Computed values

* Mg + Ar system (two neutral atoms in free space), lowest electronic state found, unrestricted calculation: scalar-relativistic r²SCAN (remark: spin-contaminated, so the true ground state's may differ) N↑ − N↓ at 0.4 Å separation 0.00, N↑ − N↓ at 0.45 Å separation 2
* Mo + Pd system (two neutral atoms in free space), lowest electronic state found, unrestricted calculation: scalar-relativistic LDA (remark: unlike r2SCAN's) N↑ − N↓ at 0.5 Å separation 4, N↑ − N↓ at 1.6 Å separation 2
* Cl + Hf system (two neutral atoms in free space), lowest electronic state found, unrestricted calculation: scalar-relativistic r²SCAN N↑ − N↓ at 1.3 Å separation 1, N↑ − N↓ at 1.4 Å separation 1, N↑ − N↓ at 1.5 Å separation 1, N↑ − N↓ at 1.6 Å separation 1, N↑ − N↓ at 1.8 Å separation 1, N↑ − N↓ at 2 Å separation 1
* Ni + Kr system (two neutral atoms in free space), lowest electronic state found, unrestricted calculation: scalar-relativistic r²SCAN N↑ − N↓ at 0.6 Å separation 0.00, N↑ − N↓ at 0.7 Å separation 2, N↑ − N↓ at 0.8 Å separation 0.00, N↑ − N↓ at 0.9 Å separation 0.00, N↑ − N↓ at 1 Å separation 0.00, N↑ − N↓ at 1.1 Å separation 0.00